Simulation summary

Within rev-vdW-DF2, V2S5 in Pmmn (remark: doubtful: it includes the strain energy of another functional's geometry) is found to have a heat of formation of -0.63 eV per atom.